Calculations on AlGaCl6 [C2] with PBE+D3(BJ) (remark: doubtful) yield a mean electron mass of 1.02 m_e.